Calculated properties

MoNi6In in P4/mmm was studied in DFT-PBEsol, where its average DOS within approximately ±0.2 eV of the Fermi level equals 0.868 states/eV per atom, its isotropic shear modulus μ (Hill approximation) equals 90.20 GPa, its Hill Young's modulus EH equals 236.7 GPa, its elastic constant C11 equals 300.2 GPa, its elastic constant C12 equals 167.1 GPa and its elastic constant C13 equals 167.1 GPa.
Nb2IrCo3 in R-3m was studied in MN12-L, where its average DOS within approximately ±0.2 eV of the Fermi level equals 1.337 states/eV per atom.
LaTaGe in P4/nmm (on the lattice of LaZrGe) was studied in DFT-PBEsol, where its average DOS within approximately ±0.2 eV of the Fermi level equals 0.870 states/eV per atom, its direction-averaged ωp equals 2.479 eV, its in-plane Drude plasma frequency equals 2.736 eV, its Drude plasma energy ħω_p along the c axis equals 1.865 eV, its direction-averaged resistivity scaling figure of merit (ρ0λ) equals 26.59 10⁻¹⁶ Ω m² and its resistivity–mean free path product in the basal plane equals 22.64 10⁻¹⁶ Ω m².
Within DFT (r2SCAN), VRh in Pmma is found to have an average DOS within approximately ±0.2 eV of the Fermi level of 1.336 states/eV per atom and a Fermi velocity averaged over the Fermi surface of 2.861 10⁵ m/s.
Within DFT (LDA), In4BiSb2Se in I-42m is found to have an average DOS within approximately ±0.2 eV of the Fermi level of 0.259 states/eV per atom.
Within LDA (VWN), CoB in Pnma is found to have an average DOS within approximately ±0.2 eV of the Fermi level of 0.208 states/eV per atom.
Hf4ZnC2P in P-6m2 was studied in hybrid DFT (HSE06), where its average DOS within approximately ±0.2 eV of the Fermi level equals 0.347 states/eV per atom.
Within optB88-vdW, Ge4C in R3m is found to have an average DOS within approximately ±0.2 eV of the Fermi level of 0.141 states/eV per atom.
Within hybrid DFT (HSE06), TaPd2Pt in P4/mmm (at the lattice parameters of VPd2Pt) is found to have an average DOS within approximately ±0.2 eV of the Fermi level of 1.050 states/eV per atom and a Fermi velocity averaged over the Fermi surface of 2.927 10⁵ m/s.
Pt2Ge in P6_3/mmc (at the lattice parameters of Ni2Ge) was studied in hybrid DFT (HSE06), where its average DOS within approximately ±0.2 eV of the Fermi level equals 0.303 states/eV per atom.
ScInOSe2 in P4/nmm was studied in r²SCAN+D3(BJ)-ATM, where its average DOS within approximately ±0.2 eV of the Fermi level equals 0.277 states/eV per atom.
Within HSEsol, Zr3Sn in P6_3/mmc is found to have an average DOS within approximately ±0.2 eV of the Fermi level of 0.690 states/eV per atom.